Computed values

Compound  Space group  Theory  Result
Hf2NbRu3  P4/mmm  DFT (r2SCAN)  real part of the dielectric constant at a wavelength of 633 nm 12; Im(ε) at 633 nm 23
orthorhombic C4H16Br6N2Sn  Pnnm, No. 58  r2SCAN+rVV10  mean net atomic charge of N from Bader analysis -1.10 e; mean net atomic charge of H from Bader analysis 0.17 e; mean net atomic charge of Sn from Bader analysis 1.81 e; mean net atomic charge of C from Bader analysis 0.26 e; mean net atomic charge of Br from Bader analysis -0.57 e
BaSc2Te4  Cmcm  r2SCAN+rVV10  energy spacing of the two uppermost valence bands 0.00 eV
tetragonal ErFe2B2  I4/mmm, No. 139  DFT (r2SCAN)  ⟨V_Bader⟩(Er) 13.0 Å³; ⟨V_Bader⟩(Fe) 11.0 Å³; ⟨V_Bader⟩(B) 10.9 Å³